NbPdSi (Pnma, orthorhombic), r2SCAN cell and atomic positions, with c > a > b / r²SCAN + spin-orbit coupling + Boltzmann transport with a constant mean free path (remark: not checked against measurements) / transverse orbital magnetoresistance Δρ/ρ at Bλ = 100 T nm (averaged over three axes): 3.4 % / transverse orbital magnetoresistance Δρ/ρ at Bλ = 1000 T nm (averaged over three axes): 75 % / orbital contribution to the longitudinal magnetoresistance at Bλ = 100 T nm, averaged over x, y and z: 1.4 % / orbital contribution to the longitudinal magnetoresistance at Bλ = 1000 T nm, averaged over x, y and z: 23 %
amorphous SiO2 surface with an OH density of 4.1 nm⁻², reaction O-H* + SiMe3(NMe2) → O-SiMe3* + HNMe2 (SiMe3(NMe2) = (dimethylamino)trimethylsilane), 1.45 nm² surface unit cell, gas-phase pressure of 10 Pa / transition-state theory on optB88-vdW//r²SCAN+rVV10 (remark: r2SCAN+rVV10 missed its lab check on sticking probabilities; one patch of a glass that a learned potential made; the saddle may be that of another motion; the slab has a lower form) / Arrhenius parameter E_a for the rate constant from the adsorbed state at 250 °C: 0.72 eV / log10(k/s⁻¹) from the adsorbed state at 250 °C: 4.4 / log10 k_r (reverse reaction, k_r in s⁻¹) at 250 °C: 0.2 / log10 of the reaction probability at 250 °C: -2.3
Mo (Im-3m, cubic), bound vacancy–argon pair, 1 bar Ar, equilibrium vacancies, compound phases excluded / DFT (r2SCAN) (remark: not checked against measurements) / log10 of the equilibrium concentration of dissolved Ar in atoms per host atom at 100 °C: -121.0 / log10 of the equilibrium concentration of dissolved Ar in atoms per host atom at 400 °C: -69.8 / log10 of the equilibrium concentration of dissolved Ar in atoms per host atom at 800 °C: -46.0
Σ5 (310)[001] symmetric tilt grain boundary in fcc Ag, pulled along its normal at 0 K with the lateral lattice held, 40-site bicrystal 4.1 Å across at its narrowest with boundaries 13 Å apart, 450 eV cutoff, strain counted from the clean bicrystal's length / DFT (r2SCAN) / distance between the Ag-Ag neighbours that the load stretches most (at 0% strain): 3.34 Å / maximum void radius (center to nearest nucleus) at 0% strain: 2.3 Å
non-crystalline SiCN hydrogenated to 21 at.% H (cell formula Si46N32C26H28), reaction Si-H + NH3 → Si-NH2 + H2 of one molecule with one Si-H bond, one representative site: d(Si–H) = 1.49 Å, attacked Si neighbors 1 H + 1 N + 2 C, leaving H neighbors 1 Si / PBE0-D3(BJ) on r²SCAN+rVV10 geometries (remark: the same calculation in r2SCAN+rVV10 missed its lab check on reaction energies; the glass is a bond-switching model; other bonds change too; this glass's gap and easiest reactions may be those of defects) / reaction energy E_rxn (w.r.t. the isolated molecule and bare glass, by-product outgassed, negative if downhill): -0.10 eV
amorphous mixed oxide of indium, gallium and zinc in the atomic proportions 3:1:2, O atom (bonded to 2 In and 2 Zn at 1.98 to 2.26 Å), defect-free, melt-quenched sample 7 / HSE06 on r²SCAN geometries (remark: such values missed their lab check; a learned potential made the glass) / electric quadrupole coupling constant C_Q of the O-17 nucleus: 2.36 MHz
2×1-reconstructed Si(100) with each dimer atom terminated by one H, reaction Si-H* + SiHCl3 → Si-SiHCl2* + HCl (ligand exchange on a hydrogen-ended surface), 1.18 nm² supercell / transition-state theory on ωB97M-V//r²SCAN+rVV10 with a CCSD(T) cluster correction (remark: not checked against measurements) / log10(k/s⁻¹) from the adsorbed state at 300 °C: -5.8 / log10(k/s⁻¹) from the adsorbed state at 400 °C: -3.0
gas-phase dissociative electron attachment e⁻ + SnMe3(acac) → SnMe2(acac)⁻ (rearranged) + CH3, acac: acetylacetonato / r²SCAN-D4//ωB97X-D3(BJ) (remark: not checked against measurements) / 0 K thermochemical threshold energy: 0.41 eV
ferroelectric orthorhombic HfO2, sodium replacing hafnium (Na_Hf) / DFT (r2SCAN) / number of unpaired electrons (q = -1): 0.0 / number of unpaired electrons (q = -2): 1 / number of unpaired electrons (q = -3): 0.0
SiO2/GaN structure with polar interfaces, N atom (bonded to 4 Ga at 1.94 to 1.95 Å; 5.9 Å into the GaN from the interface at the N face (000-1) of GaN) in a stack / HSE06 ΔSCF (remark: atoms' shifts narrowly missed their lab check; one small model of the interface) / N 1s CLS vs. mean BE inside GaN: -0.02 eV
amorphous In-Ga-Zn oxide (In:Ga:Zn = 1:4:1), O atom (bonded to 3 Ga; 3.44 Å from the defect) at an O vacancy (charge +2; the missing O was bonded to 1 In and 2 Ga; nearest metals Ga at 1.7 Å, Ga at 2.1 Å, In at 2.8 Å, Zn at 3.0 Å and Ga at 3.4 Å) / LAK on r²SCAN geometries (remark: such values missed their lab check; a learned potential made the glass) / electric quadrupole coupling constant C_Q of the O-17 nucleus: 5.78 MHz
amorphous mixed oxide of indium, gallium and zinc in the atomic proportions 5:1:3, O atom (neighbours Zn at 2.01 Å (which has 4 O), In at 2.12 Å (3 O), In at 2.16 Å (5 O), In at 2.34 Å (6 O); 2.65 Å from the defect) at an O vacancy holding two H (charge 0; as two H on metals; the missing O was bonded to 3 In and 1 Ga; nearest metals Ga at 1.9 Å, In at 2.3 Å, In at 2.3 Å, In at 2.4 Å and In at 3.5 Å) / r²SCAN ΔSCF (remark: not checked against measurements; a learned potential made the glass) / O 1s chemical shift in binding energy, referenced to the average of all O sites in the defect-free film: 0.38 eV
(211)-oriented MgO surface (Fm-3m, cubic), 15.4 Å thick slab, relaxed (1×1) surface cell, cleaved between planes 0.86 Å apart, both surfaces terminated by Mg and O, O atom 0.42 Å below the topmost atom / DFT (r2SCAN) / z − z_bulk (z along the outward surface normal): -0.06 Å / in-plane displacement from the bulk position: 0.06 Å / partial charge from Bader analysis: -1.62 e / minimum O-Mg distance: 1.876 Å
amorphous mixed oxide of indium, gallium and zinc in the atomic proportions 1:1:4, O atom (bonded to 1 In and 3 Zn at 1.96 to 2.24 Å), defect-free, melt-quenched sample 3 / LAK on r²SCAN geometries (remark: such values missed their lab check; a learned potential made the glass) / electric quadrupole coupling constant C_Q of the O-17 nucleus: -2.02 MHz
adjacent Se vacancies on opposite sides of the layer in free-standing monolayer 1T-ZrSe2 / r²SCAN+rVV10 (remark: depends on the cell's size; the same atoms are lower as another defect; not checked against measurements) / association energy for neutral pair from neutral constituents (positive if bound): -0.64 eV
solid Ga(C3H9OP)Cl3 (C3H9OP has SMILES CP(C)(C)=O), molecular crystal, space group Cc, 2 formula units per primitive cell / rev-vdW-DF2 / volumetric mass density: 1.807 g/cm3 / lattice parameter along the unique axis: 10.175 Å / wavenumber of the lowest-lying optical phonon at the Brillouin zone center: 23 cm^-1
gaseous V(OtBu)4 / PBE0-D3(BJ) / dipole moment: 0.00 D / HOMO energy level: -5.89 eV / calculated HOMO–LUMO gap: 4.42 eV / E_ZPE: 1322.0 kJ/mol / S° at T = 298 K: 756 J/(mol K) / harmonic wavenumber of the strongest infrared band: 987 cm^-1
anatase TiO2(101) with 1.7 HBr per nm² adsorbed on the clean surface, 1.16 nm² supercell / r²SCAN+rVV10 / mean Bader charge per added hydrogen atom bonded to 1 O: 0.63 e / mean H-O bond length for added H bonded to 1 O: 0.970 Å
rutile-type TiO2 with 2 substitutional Sc on the Ti sublattice and 1 vacancy on the O sublattice per 8-formula-unit cell, single-domain Imm2 phase, lowest-energy configuration sampled, clamped at its stress-free lattice, 0 K, parent rutile axes ordered a ≤ b / r²SCAN+rVV10 with PBEsol's Born charges and ε∞ (remark: this method missed its lab check; undoped rutile TiO2 comes out much too soft) / lowest principal value of the static dielectric constant κ: 19.1 / second-largest eigenvalue of the total (electronic + ionic) dielectric tensor: 39.3 / largest principal static dielectric constant: 55.7
an In dangling bond (backed by two P and one O) near the interface of Al2O3 on In-terminated InP(001), 0.4 Å into the InP from interface 2, the lower cation-terminated (001) face of InP against Al2O3, total charge 0, reaction: In• + H2O → In-OH + H / RPBE (remark: one path at one site in one model; the released atom ends up bonded, not free; the products have a lower arrangement; not checked against measurements) / E_a,rev: 0.38 eV
Ge3≡Ge• dangling bond near the GeO2/Ge(001) interface, 1.5 Å into the Ge from interface 2, total charge +1, reaction: Ge-H → bare Ge + H in a nearby bond / HSE06 + transition-state theory with a kT/h prefactor (remark: one path at one site in one model; a carrier stays in the bands, so the reacting atoms have another charge; not checked against measurements) / log10(k_f/s⁻¹) with zero-point energy correction at 125 °C: -12.2 / log10(k_f/s⁻¹) with zero-point energy correction at 400 °C: -1.7 / base-10 logarithm of the reverse rate constant (s⁻¹) including zero-point energy at 125 °C: 5.6 / base-10 logarithm of the reverse rate constant (s⁻¹) including zero-point energy at 400 °C: 8.8
gas-phase dissociation InCl2(OPh) → InCl2 + OPh / B2GP-PLYP-D3(BJ)//ωB97X-D3(BJ) (remark: not checked against measurements; spin-contaminated) / energy required to break the bond at T = 0 K: 2.42 eV
ZnO, silicon–lithium defect pair (Si_Zn–Li_Zn), charge +1, atom: O with 1 Si at 1.64 Å, 2 Zn at 2.06 Å and 1 Li at 2.22 Å, 1.6 Å from the defect / r²SCAN ΔSCF (remark: such values missed their lab check) / ΔBE(O 1s) vs. defect-free bulk: 1.45 eV / initial-state O 1s binding-energy shift with respect to the pristine crystal: 0.86 eV / ΔE_B(O 1s) due to final-state effects (vs. the pristine host): 0.59 eV
alpha-Ga2O3 (R-3c), Cr on Ga's site / DFT (r2SCAN) / number of unpaired electrons (q = +3): 0.0 / number of unpaired electrons (q = +2): 1 / number of unpaired electrons (q = +1): 2 / number of unpaired electrons (q = 0): 3 / local magnetic moment on the Cr atom in charge state +2, within its PAW sphere: 1.11 μB / local magnetic moment on the Cr atom in charge state +1, within its PAW sphere: 1.88 μB
SiN:H (Si-rich, amorphous, H content 13 at.%, model Si52N56H16), reaction Si-Si + HF → Si-F + H-Si of one molecule with one Si-Si bond, at one 2.56 Å bond picked for a low transition state, with the attacked Si bonded to 1 H, 2 N and 1 Si, and the leaving Si to 1 N and 3 Si at angles of 89°, 118° and 126° to the bond / r²SCAN on r²SCAN+rVV10 geometries (remark: the same calculation in r2SCAN+rVV10 missed its lab check on reaction energies; the glass is a bond-switching model) / reaction energy relative to the gas-phase molecule and the pristine glass (negative = exothermic): -0.97 eV
polar orthorhombic (Pca21) ZrO2 with Fe on 12.5% of the cation sites and compensating vacancies on 3.12% of the O sites, stress-free, one quasi-random Zr28Fe4O62 cell / r²SCAN+rVV10 / mean Born charge of iron: 3.67 e / mean Born charge of zirconium: 5.36 e / mean Born charge of oxygen: -2.66 e
O vacancy with added N near the amorphous Al2O3/amorphous In3GaZn2O8 interface, depth in a-Al2O3 = 0.4 Å, relative to interface 2 / DFT (r2SCAN) (remark: one site in one model; a nearby site is lower; a lower state of another sort isn't counted; includes a wider rearrangement of the stack; a lower structure may be missing; not checked against measurements) / binding energy of N relative to a free N atom (positive if bound), charge state +2 before and after binding: 2.71 eV / nitrogen binding energy (positive when bound, relative to the free atom) for E_F at the top of the valence band of amorphous In3GaZn2O8: 4.02 eV / dissociation energy for release of a free N atom, E_F at midgap of a-In3GaZn2O8: 2.84 eV / binding energy of N relative to a free N atom (positive if bound), Fermi level at the CBM of amorphous In3GaZn2O8: 3.69 eV
amorphous In-Zn mixed oxide with a molar In-to-Zn ratio of 1:5, Zn atom (bonded to 4 O at 1.96 to 2.09 Å), defect-free, melt-quenched sample 2 / DFT (r2SCAN) (remark: such values missed their lab check; a learned potential made the glass) / ⁶⁷Zn NMR quadrupolar coupling parameter C_Q: 19.3 MHz / quadrupolar asymmetry: 0.43
Al (Fm-3m), randomly placed P atoms on Al sites, 5.8 per 100 lattice sites / DFT-PBEsol / mass per unit volume: 2.80 g/cm3 / ΔV/V_0 vs. the defect-free crystal with equal site count (uncertainty ≥ 0.5 percentage points): -0.5 %
bulk GaF3 (R-3c), etch reaction GaF3(s) + 2 CH3OH(g) → GaF(OCH3)2(g) + 2 HF(g) / r²SCAN+rVV10 / overall reaction energy per atom removed: 3.40 eV
elementary step Al(C2H5)3Cl* → Al(C2H5)3* + Cl* at the Al/Ni-terminated (110) surface of NiAl / harmonic transition-state theory on rev-vdW-DF2 (remark: this method missed its lab check on barriers; only an estimate, as no saddle converged) / base-10 logarithm of the forward reaction rate constant in s⁻¹ at 200 °C: 9.4 / base-10 logarithm of the forward reaction rate constant in s⁻¹ at 300 °C: 10.1 / base-10 logarithm of the forward reaction rate constant in s⁻¹ at 400 °C: 10.7 / log10 k_b (s⁻¹ per site, unit coverages) at 300 °C: 8.6
reaction Al(C2H5)2(EtCp)* → Al(C2H5)2* + (EtCp)* on Al-terminated RuAl(100) / rev-vdW-DF2 (remark: this method missed its lab check; no saddle, and the path may rise further) / energy barrier of the proposed pathway from the adsorbed reactant: 0.09 eV / energy of the highest point on the proposed path relative to the gas-phase reactant: -1.69 eV